pentalithium aluminate in Pbca, #61, F on the O site, multiplicity 8, Wyckoff letter c, fractional position 0.23, 0.24, 0.75 / r²SCAN with HSE06 band edges / FWHM at 300 K of the luminescence from hole capture by a centre of charge 0 0.92 eV